NiAl [Pm-3m], O at a vacancy of Ni near Ni on Al's site
functional: DFT (r2SCAN)
remark: not checked against measurements
formation energy relative to that of off-center O on Al's site: -1.24 eV